Simulation summary

COOH adsorbed on Mo(321) precovered with 10.8 F per nm², 1.11 nm² cell / rev-vdW-DF2 (remark: the layer rearranges into a higher form than its reference, and a lower one may exist) / shortest bond from adsorbate O to surface Mo: 2.19 Å / shortest bond from adsorbate C to surface Mo: 2.12 Å / O-C bond length within the adsorbate: 1.32 Å / O-H bond length within the adsorbate: 0.99 Å